First-principles data

When BuOH adsorbed on bare θ-TaN(0001), ending in Ta (not dissociated, surface concentration 1.12E14 cm-2) is calculated with vdW-DF2 (remark: the surface is metastable, as it has a lower form; at best metastable, as a reacted form is lower in r2SCAN+rVV10), the shortest bond from adsorbate O to surface Ta is 2.27 Å.